Calculated properties

compound  case  theory  result
layered hexagonal (held flat) Ga0.75Sc0.25N with compensating vacancies on 2.08% of the cation sites and compensating vacancies on 2.08% of the N sites  stress-free, one quasi-random Ga35Sc12N47 cell  r2SCAN+rVV10  cell volume normalised by the number of cation sites 23.13 Å3; lattice constant ratio (c/a) 1.341
wurtzite-structure AlN with 41.7% of its cation sites occupied by Sc  (0001) film, -2% biaxial strain, one Al28Sc20N48 SQS, lowest-barrier unconstrained switching path found, 48 f.u.  r2SCAN+rVV10  cell volume per cation at the saddle point 23.40 Å3; axial ratio c/a at the transition state 1.586; theoretical band-gap energy (at the transition state) 3.23 eV
polar orthorhombic (Pca21) ZrO2 with Zn on 9.38% of the cation sites and compensating vacancies on 4.69% of the O sites  stress-free, one quasi-random Zr29Zn3O61 cell  r2SCAN+rVV10  cell volume normalised by the number of cation sites 33.81 Å3; average anion off-centring along the polar direction, relative to the fluorite sites 0.250 Å
3.12 cat.% Y + 3.12 cat.% Ga co-doped tetragonal ZrO2 (P42/nmc) with compensating O vacancies on 1.56% of O sites  zero external stress, random alloy modelled by one Zr30YGaO63 SQS  r2SCAN+rVV10  cell volume normalised by the number of cation sites 33.55 Å3
cubic rocksalt (B1) GaN with calcium and hafnium substituting 12.5% and 12.5% of the cations, respectively  zero external stress, random alloy modelled by one Ga36Ca6Hf6N48 SQS  r2SCAN+rVV10  cell volume normalised by the number of cation sites 21.93 Å3
antipolar orthorhombic (Pbca) ZrO2 doped with 6.25 cat.% Y, charge-compensated by oxygen vacancies on 1.56% of the O sites  lattice-matched to the polar phase's (001) plane under +2% biaxial strain, own minimum-energy orientation, cation disorder from a single Zr30Y2O63 SQS  r2SCAN+rVV10  cell volume normalised by the number of cation sites 34.67 Å3; σ∥ (mean in-plane stress, tensile positive) 6.5 GPa
Mg and Ta co-doped wurtzite GaN (25% and 12.5% of cation sites, respectively)  zero stress, single Ga30Mg12Ta6N48 SQS, lowest-energy unconstrained switching path found, 48 f.u. reversed  r2SCAN+rVV10  cell volume per cation at the saddle point 24.48 Å3; axial ratio c/a at the transition state 1.615; theoretical band-gap energy (at the transition state) 2.03 eV
Zn and Ta co-doped wurtzite AlN (8.33% and 4.17% of cation sites, respectively)  zero external stress, random alloy modelled by one Al42Zn4Ta2N48 SQS  r2SCAN+rVV10  cell volume normalised by the number of cation sites 21.27 Å3; lattice constant ratio (c/a) 1.600; ū (cell-averaged internal parameter) 0.3817